PBEsol predicts that Mg2Pb (Fm-3m) (+1.5% biaxial strain in the (001) plane) has a wavenumber of the lowest-lying optical phonon at the Brillouin zone centre (negative if imaginary) of 168.9 cm-1. PET-OMat-S (machine-learned potential) gives AgInTe2 (P-4m2) a wavenumber of the lowest-lying optical phonon at the Brillouin zone centre (negative if imaginary) of 31.71 cm-1.